Relaxed structures from a DFT study of CO2 adsorbed on Si(100)-(2×1), with one F on each dimer atom

They can include metastable forms and reference structures, such as a clean host or a free molecule. Learned potentials proposed many of the starting structures, and made any amorphous part.

A slab (CF8H16O2Si56), relaxed in r2SCAN+rVV10 with the first 32 atoms held:
83
Lattice="10.8715 0 0 0 10.8715 0 0 0 27" pbc="T T F"
H 0.805 0.805 5.004
H 6.24 0.804 5
H 1.912 1.912 5.004
H 7.35 1.914 5
H 3.523 3.523 5.004
H 8.957 3.522 5
H 4.63 4.63 5.004
H 10.068 4.632 5
H 0.804 6.24 5
H 6.241 6.241 5.004
H 7.348 7.348 5.004
H 1.914 7.35 5
H 3.522 8.957 5
H 8.959 8.959 5.004
H 4.632 10.068 5
H 10.066 10.066 5.004
Si 0 0 5.927
Si 5.436 0 5.927
Si 2.718 2.718 5.927
Si 8.154 2.718 5.927
Si 0 5.436 5.927
Si 5.436 5.436 5.927
Si 2.718 8.154 5.927
Si 8.154 8.154 5.927
Si 4.077 1.359 7.286
Si 9.513 1.359 7.286
Si 1.359 4.077 7.286
Si 6.795 4.077 7.286
Si 4.077 6.795 7.286
Si 9.513 6.795 7.286
Si 1.359 9.513 7.286
Si 6.795 9.513 7.286
Si 8.131 0.02 8.642
Si 5.452 2.699 8.643
Si 10.854 2.738 8.644
Si 8.177 5.416 8.642
Si 2.698 5.454 8.643
Si 0.021 8.13 8.642
Si 5.416 8.176 8.642
Si 2.737 10.855 8.643
Si 1.363 1.364 9.935
Si 4.072 4.073 9.935
Si 6.798 6.797 9.924
Si 9.51 9.509 9.924
Si 6.79 1.359 10.069
Si 9.518 4.078 10.071
Si 1.358 6.79 10.071
Si 4.077 9.517 10.069
Si 5.44 5.438 11.245
Si 10.869 10.868 11.245
Si 2.714 2.722 11.278
Si 8.153 8.154 11.257
Si 5.43 0.006 11.469
Si 8.154 2.718 11.453
Si 0.007 5.429 11.473
Si 2.718 8.153 11.453
Si 9.568 1.298 12.71
Si 6.741 4.136 12.715
Si 4.137 6.739 12.711
Si 9.457 6.85 12.727
Si 6.849 9.458 12.726
Si 1.299 9.566 12.714
Si 4.017 1.419 12.752
Si 1.416 4.019 12.764
Si 2.202 0.489 13.937
Si 0.482 2.203 13.946
Si 4.946 3.233 13.938
Si 3.232 4.953 13.947
Si 7.648 5.939 13.925
Si 5.936 7.65 13.923
Si 10.368 8.659 13.925
Si 8.657 10.371 13.923
F 2.596 0.016 15.422
F 10.863 2.571 15.425
F 5.419 2.837 15.423
F 2.862 5.445 15.425
F 8.03 5.546 15.431
F 5.541 8.036 15.427
F 10.761 8.277 15.431
F 8.271 10.766 15.427
O 2.708 2.726 16.243
C 3.221 2.191 17.142
O 3.726 1.664 18.037
